1. Sn-ended CaSnO3(010) covered by Ru(0001): r²SCAN+rVV10 with HSE06 band edges n-type Schottky barrier 1.48 eV
2. PtTe/MoSi2N4 monolayer contact: r²SCAN+rVV10 with HSE06 band edges (remark: this method failed a lab check: a barrier's change between two contacts, against spectra) n-type Schottky barrier 1.09 eV, p-type Schottky barrier 1.29 eV
3. ZrIr3(111) on Nb2O5(100): r²SCAN+rVV10 with HSE06 band edges (remark: this method failed a lab check: a barrier's change between two metals on one substrate) n-type Schottky barrier 0.760 eV, p-type Schottky barrier 3.35 eV
4. Rh(110) on Bi4Ge3O12(110): r²SCAN+rVV10 with HSE06 band edges (remark: this method failed a lab check: a barrier's change between two metals on one substrate) n-type Schottky barrier 2.22 eV, p-type Schottky barrier 2.36 eV
5. MoSi2 in contact with Si(100): r²SCAN with HSE06 band edges (remark: this method failed a lab check: a barrier's change on adding atoms) n-type Schottky barrier 0.632 eV, p-type Schottky barrier 0.487 eV; vs experiment: MoSi2 on Si: Schottky barrier for electrons 0.55 eV (n-type, doping below 1e17 cm-3), Schottky barrier for holes 0.55 eV (p-type Si)
6. Cd(0001)/WS2 monolayer contact: r²SCAN+rVV10 with HSE06 band edges (remark: this method failed a lab check: a barrier's change between two contacts, against spectra) n-type Schottky barrier 0.307 eV, p-type Schottky barrier 1.76 eV
7. Ni3Ge(110) on GeSe(100): r²SCAN+rVV10 with HSE06 band edges (remark: this method failed a lab check: a barrier's change between two metals on one substrate) n-type Schottky barrier 0.343 eV, p-type Schottky barrier 0.989 eV
8. Sc(10-10)/ZrSe2 monolayer contact: r²SCAN+rVV10 with HSE06 band edges (remark: the sheet didn't stay whole; this method failed a lab check: a barrier's change between two contacts, against spectra) n-type Schottky barrier 0.322 eV, p-type Schottky barrier 0.720 eV